compound	case	method	remark	result
amorphous InGaZnO4	O atom (bonded to 1 In, 1 Ga and 1 Zn; 3.92 Å from the defect) at interstitial H (charge -1; as H on metal; nearest metals Ga at 1.6 Å, Zn at 1.8 Å, Ga at 2.9 Å, In at 3.0 Å and Ga at 3.2 Å)	r2SCAN meta-GGA	such values missed their lab check; a learned potential made the glass; usually not the lowest form at this charge	¹⁷O quadrupole coupling constant (C_Q) 5.64 MHz; electric-field-gradient (EFG) asymmetry η 0.70
amorphous multicomponent oxide with In, Ga and Zn cations in a mole ratio of 1:1:2	O atom (bonded to 3 In and 1 Zn at 1.97 to 2.30 Å), pristine structure from quench run 2	HSE06 on r2SCAN geometries	such values missed their lab check; a learned potential made the glass	¹⁷O quadrupole coupling constant (C_Q) 3.00 MHz
amorphous In-Ga-Zn oxide (In:Ga:Zn = 2:1:1)	O atom (bonded to 2 In, 1 Ga and 1 Zn at 1.87 to 2.59 Å), defect-free, quenched sample 7	r2SCAN with semicore states	such values missed their lab check; a learned potential made the glass	¹⁷O quadrupole coupling constant (C_Q) -2.85 MHz
amorphous multicomponent oxide with In, Ga and Zn cations in a mole ratio of 3:1:2	O atom (of a hydroxyl; neighbours Zn at 1.99 Å (which has 5 O), In at 2.21 Å (6 O), In at 2.45 Å (6 O); H at 0.967 Å; 0.97 Å from the defect) at interstitial H (charge +1; as a hydroxyl; nearest metals Zn at 2.5 Å, Ga at 2.5 Å, In at 2.6 Å, In at 2.8 Å and In at 2.9 Å)	LAK on r2SCAN geometries	such values missed their lab check; a learned potential made the glass	¹⁷O quadrupole coupling constant (C_Q) -6.99 MHz; electric-field-gradient (EFG) asymmetry η 0.35
amorphous In-Ga-Zn oxide (In:Ga:Zn = 3:1:1)	O atom (bonded to 3 In; 2.72 Å from the defect) at interstitial H (charge -1; as H on metal; nearest metals In at 2.0 Å, In at 2.0 Å, In at 2.8 Å, In at 2.9 Å and In at 3.0 Å)	HSE06 on r2SCAN geometries	such values missed their lab check; a learned potential made the glass; usually not the lowest form at this charge; includes a lasting rearrangement of the glass	¹⁷O quadrupole coupling constant (C_Q) 6.00 MHz
amorphous In-Ga-Zn oxide (In:Ga:Zn = 2:1:2)	O atom (bonded to 2 In and 1 Zn; 2.40 Å from the defect) at an O vacancy (charge +2; the missing O was bonded to 2 In, 1 Ga and 1 Zn; nearest metals Zn at 1.9 Å, Ga at 2.0 Å, In at 2.4 Å, In at 2.6 Å and Ga at 3.3 Å)	r2SCAN meta-GGA	such values missed their lab check; a learned potential made the glass	¹⁷O quadrupole coupling constant (C_Q) -5.22 MHz; electric-field-gradient (EFG) asymmetry η 0.64
amorphous Ga-Zn oxide (Ga:Zn = 1:1)	O atom (bonded to 2 Ga and 1 Zn; 2.97 Å from the defect) at an O vacancy holding one H (charge -1; as H on metal; the missing O was bonded to 2 Ga and 2 Zn; nearest metals Zn at 1.9 Å, Ga at 2.1 Å, Ga at 2.1 Å, Zn at 2.2 Å and Zn at 3.2 Å)	r2SCAN meta-GGA	such values missed their lab check; a learned potential made the glass; metals trap two of the electrons, and in HSE06 such forms are almost never as stable as charge +1	¹⁷O quadrupole coupling constant (C_Q) 5.22 MHz; electric-field-gradient (EFG) asymmetry η 0.35
amorphous multicomponent oxide with In, Ga and Zn cations in a mole ratio of 4:2:3	O atom (bonded to 2 In and 1 Zn at 1.87 to 2.12 Å), pristine structure from quench run 6	LAK on r2SCAN geometries	such values missed their lab check; a learned potential made the glass	¹⁷O quadrupole coupling constant (C_Q) 4.26 MHz
amorphous multicomponent oxide with In, Ga and Zn cations in a mole ratio of 1:3:2	O atom (bonded to 1 In and 2 Ga; 2.95 Å from the defect) at an O vacancy holding one H (charge -1; as H on metal; the missing O was bonded to 2 In, 1 Ga and 1 Zn; nearest metals Ga at 1.8 Å, In at 1.9 Å, Zn at 2.6 Å, In at 3.0 Å and Ga at 3.6 Å)	LAK on r2SCAN geometries	such values missed their lab check; a learned potential made the glass; it may ionize in a larger cell; metals trap two of the electrons, and in HSE06 such forms are almost never as stable as charge +1	¹⁷O quadrupole coupling constant (C_Q) 4.19 MHz